First-principles data

- gas-phase ion-pair formation e⁻ + SnMeI → SnMe⁺ + I⁻ + e⁻: B2GP-PLYP-D3(BJ)//ωB97X-D3(BJ) (remark: not checked against measurements) thermochemical reaction threshold ΔE(0 K) 6.68 eV